Calculated properties

a collision-limit estimate on ωB97M(2)//PBE0-D3(BJ) run on gas-phase reaction BF3(thf) → BF3 + THF, thf: tetrahydrofuran (remark: not checked against measurements) finished: log10 of an upper bound on the high-pressure rate constant in s⁻¹ (200 °C) = 10.6, log10 of an upper bound on the high-pressure rate constant in s⁻¹ (300 °C) = 11.9, log10 of an upper bound on the high-pressure rate constant in s⁻¹ (400 °C) = 12.8
a collision-limit estimate on ωB97M-V//PBE0-D3(BJ) run on gas-phase reaction InCl2(NHtBu) → InCl2 + NHtBu (remark: not checked against measurements) finished: log10 of an upper bound on the high-pressure rate constant in s⁻¹ (200 °C) = -10.0, log10 of an upper bound on the high-pressure rate constant in s⁻¹ (300 °C) = -4.8, log10 of an upper bound on the high-pressure rate constant in s⁻¹ (400 °C) = -1.1